Compound  Symmetry  Case  Theory  Remark  Result
Hf2MgC  R-3m, no. 166  boron dopant on a carbon site, 1 in every 13 substituted  PET-MAD-S 1.6 (machine-learned potential)  -  substitution energy E_sub 1.20 eV
SrCsN9  C2/c, no. 15  neutral nitrogen monovacancy (site 3 of 5), 44-atom supercell  r²SCAN  -  average nearest-neighbor outward relaxation at the defect site -0.730 Å; maximum change in position of a host atom 0.933 Å
PtRuCaSi2  I-4m2, no. 119  neutral interstitial calcium, 25-site supercell, all Δμ = 0 relative to the elemental phases  r²SCAN+SOC  -  E_f 5.31 eV
wurtzite CdTe  P63mc  Be substituting for Cd, 1 in 18  SCAN+rVV10  doubtful: it includes the strain energy of another functional's geometry  substitution energy E_sub 0.27 eV
(1 0 0)-oriented Sn2Ga3Au8 surface  C2/m, no. 12  film 13.4 angstroms in thickness  HSE06  doubtful: it includes the strain energy of another functional's geometry  surface energy per unit area 0.70 J/m²
(10-11)-oriented Co5Ge3 surface  P63/mcm, no. 193  film 7.4 angstroms in thickness  PBEsol  -  net magnetization 0.53 Bohr magnetons per atom
Cu3Ag  Imma, no. 74  -  HSE06  -  computed VBM–CBM gap 0.00 eV
AlRh5  Cmmm, no. 65  zinc dopant on an aluminum site, 1 in every 6 substituted  HSE06  -  substitution energy E_sub 1.71 eV